Computed values

gas-phase dissociative ionization e⁻ + Rh(chd) → Rh + chd⁺ + 2 e⁻, chd: 1,3-cyclohexadiene | PBE0-D3(BJ)//ωB97X-D3(BJ) (remark: not checked against measurements; a ground state's spin is unsure; an atom's spin-orbit lowering may be too small) | Eth (thermochemical, 0 K) 9.76 eV
the aqueous equilibrium C4H14N3⁺ ⇌ C4H13N3 + H⁺, ligand, in any protonation state: diethylenetriamine | ωB97M-V/SMD//B3LYP-D4 with 12 explicit outer waters plus a DLPNO-CCSD(T) correction found without them (remark: the method's mean absolute error on like measurements is 1.0 log units) | pK_a at 25 °C 9.9
amorphous In-Ga oxide (In:Ga = 1:5), O atom (bonded to 3 Ga; 3.75 Å from the defect) at interstitial H (charge -1; as H on metal; nearest metals Ga at 1.5 Å, Ga at 2.5 Å, In at 2.5 Å, Ga at 3.0 Å and Ga at 3.2 Å) | LAK on r²SCAN geometries (remark: such values missed their lab check; a learned potential made the glass; usually not the lowest form at this charge; includes a lasting rearrangement of the glass; the sign means little, as η is near 1) | ¹⁷O quadrupolar coupling constant C_Q -3.60 MHz
cubic Y2O3 (Ia-3), interstitial O, charge +1, spin 1/2, about C1 symmetry, nucleus: Y with 7 O at 2.18 to 2.33 Å, 2.31 Å from the atom with the most spin | PBEsol on HSE06 geometries (remark: the isotropic part lacks core polarization) | ⁸⁹Y isotropic hyperfine coupling constant 1.82 MHz | ⁸⁹Y uniaxial hyperfine constant (A∥ − a_iso)/2 0.09 MHz
clean a-HfO2, ligand transfer O* + TiF4 → O-TiF3* + F*, which hands F to a top Hf atom (originally bonded to 5 O), 1.19 nm² surface cell | r²SCAN+rVV10 (remark: one patch of a glass that a learned potential made) | transition-state Bader charge of the reacting O atom -1.27 e | transition-state Bader charge of the reacting Hf atom 2.73 e | transition-state Bader charge of the reacting Ti atom 2.39 e | transition-state Bader charge of the reacting F atom -0.72 e
amorphous SiO2 with 4.1 Si-CH3 per nm², surface C atom (bonded to 2 H and Si, and to C of the adsorbate; 1.5 Å below the adsorbate-free surface's top heavy atom) beside reacted CF2 (turned into CHF2 (with H from the slab, on C)), coverage 0.69 per nm² | r²SCAN on r²SCAN+rVV10 geometries (remark: one small patch, and a learned potential made the glass; other products may be lower) | ground-state QTAIM charge of C -0.71 e | C Bader charge (core-hole state, incl. hole charge) -1.41 e
cobalt monosilicide (CoSi) (P213, #198), isolated 0.66 nm thick (100) slab, 12 atomic layers thick, Co/Si termination on both sides, each cut 0.87 Å above the adjacent Co/Si layer, ordered O adsorption on the top side at a coverage of 5.2 atoms/nm² | DFT (r2SCAN) (remark: magnetic here, unlike the bulk, perhaps spuriously) | max. site magnetic moment 0.91 μB | minimum atomic magnetic moment m_min (negative when opposite to the largest moment) -0.04 μB | sum of local magnetic moments per 13-atom cell 2.87 μB
amorphous SiOₓ (x = 1.5) containing one interstitial K atom, total charge +1, EF halfway between the band edges, sample mean over cells with the metal at each cell's lowest-energy site | DFT (r2SCAN) (remark: not checked against measurements; the glass is a bond-switching model) | heat of solution relative to bulk K -1.65 eV | E_sol vs. isolated K atom -2.49 eV
amorphous InGaZnO4 with a low mass density of 4.75 g cm⁻³, O atom (bonded to 2 In and 2 Zn; 2.68 Å from the defect) at an O vacancy (charge 0; the missing O was bonded to 3 In and 1 Ga; nearest metals In at 2.0 Å, Ga at 2.0 Å, In at 2.2 Å, In at 2.5 Å and Zn at 3.5 Å) | DFT (r2SCAN) (remark: not checked against measurements; a learned potential made the glass; with the core hole its sign may differ) | ΔEB(O 1s, initial state) with respect to the pristine-film O average 0.31 eV | defect-induced initial-state shift in the O 1s binding energy of the same atom 0.06 eV
wurtzite AlN with Sr on 12.5% of the cation sites and Ge on 12.5% of the cation sites, stress-free, one quasi-random Al36Sr6Ge6N48 cell | DFT (r2SCAN) (remark: the same calculation in r2SCAN+rVV10 missed its lab check) | electromechanical coupling factor kt² 4.1 %
pristine (110) facet of rutile-phase GeO2, etch step HCl(g) → Cl (on 1 Ge) + H (on 1 O) (HCl splitting its H-Cl bond, starting over Ge and O), 1.07 nm² surface cell | RPBE//r²SCAN+rVV10 (remark: not checked against measurements; sensitive to the slab's thickness) | reaction energy from separated reactants to product -0.93 eV
interstitial O in amorphous In-Ga-Zn oxide (In:Ga:Zn = 3:1:1), at a site where it rests at charge 0 as a peroxide ion, with O bonded to Ga at 1.95 Å, Zn at 2.14 Å, In at 2.30 Å, and O bonded to Zn at 2.09 Å, In at 2.26 Å, In at 2.43 Å | DD-PBE0 (remark: a learned potential made the glass; not checked against measurements, and a related check on crystals missed; a single hole may be bound too weakly; one site in one model; includes a lasting rearrangement of the glass) | Ec − ε(0/−) 0.75 eV | Ec − ε(−/2−) 1.53 eV | acceptor ionization energy (0/−) 2.26 eV | ε(−/2−) − Ev 1.47 eV